{"formula": "ZrGeSi4N8", "sg": "I-4", "xc": "PBE0", "calculated band gap [eV]": 4.38}